r2SCAN+rVV10 predicts that Rb2Te2 (P-62m, no. 189) has an electrons per atom (filled shells, Rb 4p) of 6.0, a band centre from the valence band top (filled shells, Rb 4p) of -11.15 eV, an electrons per atom (filled shells, Te 5s) of 1.8, a band centre from the valence band top (filled shells, Te 5s) of -10.10 eV, an electrons per atom (filled shells, Te 5p) of 4.8 and a band centre from the valence band top (filled shells, Te 5p) of -1.48 eV.